First-principles data

crystal & space group & method & result \\
\hline
orthorhombic Bi$_{2}$O$_{2}$(BO$_{3}$) & Cmc2$_{1}$, #36 & r2SCAN+rVV10 & ω$_{p}$,a 1.97 eV; ω$_{p}$,b 3.09 eV; ω$_{p}$,c 1.29 eV; largest principal plasma frequency 3.09 eV \\
eta-MgZn$_{2}$ & - & r2SCAN+rVV10 & ω$_{p}$,a 5.28 eV; ω$_{p}$,b 5.28 eV; ω$_{p}$,c 5.33 eV; largest principal plasma frequency 5.33 eV \\
trigonal InSn$_{2}$Te$_{3}$ & P$\bar{3}$m1, #164 & r2SCAN+rVV10 & ω$_{p}$,a 3.67 eV; ω$_{p}$,b 3.67 eV; ω$_{p}$,c 4.24 eV; largest principal plasma frequency 4.24 eV \\
tetragonal Tl$_{4}$Pb$_{4}$Sn & I4/mmm, #139 & r2SCAN+rVV10 & ω$_{p}$,a 5.74 eV; ω$_{p}$,b 5.74 eV; ω$_{p}$,c 6.01 eV; largest principal plasma frequency 6.01 eV \\
monoclinic PdSnAs & P2$_{1}$/c, #14 & r2SCAN+rVV10 & ω$_{p}$,a 3.38 eV; ω$_{p}$,b 2.25 eV; ω$_{p}$,c 2.75 eV; largest principal plasma frequency 3.39 eV \\
monoclinic SrPt$_{2}$As$_{2}$ & P2$_{1}$/c, #14 & r2SCAN+rVV10 & ω$_{p}$,a 2.11 eV; ω$_{p}$,b 3.85 eV; ω$_{p}$,c 2.76 eV; largest principal plasma frequency 3.85 eV \\
Pb4InTe5 & I4/mmm & r2SCAN+rVV10 & ω$_{p}$,a 2.44 eV; ω$_{p}$,b 2.44 eV; ω$_{p}$,c 1.29 eV; largest principal plasma frequency 2.44 eV \\
monoclinic Ta$_{2}$Te$_{3}$ & C2/m, #12 & r2SCAN+rVV10 & ω$_{p}$,a 1.77 eV; ω$_{p}$,b 1.90 eV; ω$_{p}$,c 1.63 eV; largest principal plasma frequency 1.90 eV \\
monoclinic Ge$_{2}$SbTe$_{4}$ & C2/m, #12 & r2SCAN+rVV10 & ω$_{p}$,a 3.21 eV; ω$_{p}$,b 2.92 eV; ω$_{p}$,c 2.71 eV; largest principal plasma frequency 3.25 eV \\
hexagonal PbTaSe$_{2}$ & P$\bar{6}$m2, #187 & r2SCAN+rVV10 & ω$_{p}$,a 4.62 eV; ω$_{p}$,b 4.62 eV; ω$_{p}$,c 2.30 eV; largest principal plasma frequency 4.62 eV \\
C11b moly disilicide & - & r2SCAN+rVV10 & ω$_{p}$,a 2.17 eV; ω$_{p}$,b 2.17 eV; ω$_{p}$,c 2.66 eV; largest principal plasma frequency 2.66 eV \\
trigonal TiTeS & P3m1, #156 & r2SCAN+rVV10 & ω$_{p}$,a 2.04 eV; ω$_{p}$,b 2.04 eV; ω$_{p}$,c 0.54 eV; largest principal plasma frequency 2.04 eV \\
tetragonal AuBi$_{2}$ & I4/mmm, #139 & r2SCAN+rVV10 & ω$_{p}$,a 7.97 eV; ω$_{p}$,b 7.97 eV; ω$_{p}$,c 6.65 eV; largest principal plasma frequency 7.97 eV \\
La4Sb3S & R-3m & r2SCAN+rVV10 & ω$_{p}$,a 2.86 eV; ω$_{p}$,b 2.86 eV; ω$_{p}$,c 1.85 eV; largest principal plasma frequency 2.86 eV \\
CsCl-type MgRh & Pm$\bar{3}$m, #221 & r2SCAN+rVV10 & ω$_{p}$,a 7.25 eV; ω$_{p}$,b 7.25 eV; ω$_{p}$,c 7.25 eV; largest principal plasma frequency 7.25 eV \\
orthorhombic Rb$_{2}$Tl$_{2}$Br$_{5}$ & Ima2, #46 & r2SCAN+rVV10 & ω$_{p}$,a 0.63 eV; ω$_{p}$,b 2.22 eV; ω$_{p}$,c 2.00 eV; largest principal plasma frequency 2.22 eV \\
hexagonal ZrHSe & P$\bar{6}$m2, #187 & r2SCAN+rVV10 & ω$_{p}$,a 5.58 eV; ω$_{p}$,b 5.58 eV; ω$_{p}$,c 6.25 eV; largest principal plasma frequency 6.25 eV \\
orthorhombic MgTi$_{2}$O$_{4}$ & Cmcm, #63 & r2SCAN+rVV10 & ω$_{p}$,a 3.43 eV; ω$_{p}$,b 2.43 eV; ω$_{p}$,c 1.01 eV; largest principal plasma frequency 3.43 eV \\
LiSr4In3 & R-3m & r2SCAN+rVV10 & ω$_{p}$,a 3.23 eV; ω$_{p}$,b 3.23 eV; ω$_{p}$,c 3.39 eV; largest principal plasma frequency 3.39 eV \\
Hg4In5Te & C2/m & r2SCAN+rVV10 & ω$_{p}$,a 6.56 eV; ω$_{p}$,b 6.50 eV; ω$_{p}$,c 5.40 eV; largest principal plasma frequency 6.56 eV \\
Rb2LaNb2O7 & Cmcm & r2SCAN meta-GGA & ω$_{p}$,a 0.05 eV; ω$_{p}$,b 2.87 eV; ω$_{p}$,c 2.94 eV \\
monoclinic ScGeTe$_{3}$ & P2$_{1}$/m, #11 & r2SCAN+rVV10 & ω$_{p}$,a 1.23 eV; ω$_{p}$,b 3.41 eV; ω$_{p}$,c 1.53 eV; largest principal plasma frequency 3.41 eV \\
monoclinic Zr$_{4}$AsTe$_{5}$ & C2/m, #12 & r2SCAN+rVV10 & ω$_{p}$,a 2.10 eV; ω$_{p}$,b 3.23 eV; ω$_{p}$,c 1.27 eV; largest principal plasma frequency 3.23 eV \\
In3Te4 & R-3m & r2SCAN+rVV10 & ω$_{p}$,a 3.76 eV; ω$_{p}$,b 3.76 eV; ω$_{p}$,c 1.62 eV; largest principal plasma frequency 3.76 eV \\
Sc3Te2S2 & C2/m & r2SCAN+rVV10 & ω$_{p}$,a 2.27 eV; ω$_{p}$,b 3.62 eV; ω$_{p}$,c 2.48 eV; largest principal plasma frequency 3.62 eV \\
HfTe5 & Cmcm & r2SCAN meta-GGA & ω$_{p}$,a 1.18 eV; ω$_{p}$,b 0.18 eV; ω$_{p}$,c 1.24 eV; average in-plane plasma frequency (r2SCAN) 1.21 eV \\
orthorhombic InSn$_{2}$S$_{4}$ & Cmmm, #65 & r2SCAN+rVV10 & ω$_{p}$,a 3.67 eV; ω$_{p}$,b 4.15 eV; ω$_{p}$,c 3.77 eV; largest principal plasma frequency 4.15 eV \\
orthorhombic Zr$_{2}$Co$_{2}$Zn & Immm, #71 & r2SCAN+rVV10 & ω$_{p}$,a 4.07 eV; ω$_{p}$,b 2.33 eV; ω$_{p}$,c 3.02 eV; largest principal plasma frequency 4.07 eV \\
BaTiSe3 & P63/mmc & r2SCAN+rVV10 & ω$_{p}$,a 1.02 eV; ω$_{p}$,b 1.02 eV; ω$_{p}$,c 1.78 eV; largest principal plasma frequency 1.78 eV \\
monoclinic In$_{3}$Se$_{2}$S$_{2}$ & C2/m, #12 & r2SCAN+rVV10 & ω$_{p}$,a 1.87 eV; ω$_{p}$,b 4.12 eV; ω$_{p}$,c 4.13 eV; largest principal plasma frequency 4.13 eV \\
orthorhombic ThMnAl & Imma, #74 & r2SCAN+rVV10 & ω$_{p}$,a 3.24 eV; ω$_{p}$,b 3.76 eV; ω$_{p}$,c 4.00 eV; largest principal plasma frequency 4.00 eV; ω_p²(majority spin) − ω_p²(minority spin) 0 eV² \\
monoclinic Ge$_{2}$AsTe$_{6}$ & C2/c, #15 & r2SCAN+rVV10 & ω$_{p}$,a 2.81 eV; ω$_{p}$,b 2.58 eV; ω$_{p}$,c 2.22 eV; largest principal plasma frequency 2.90 eV \\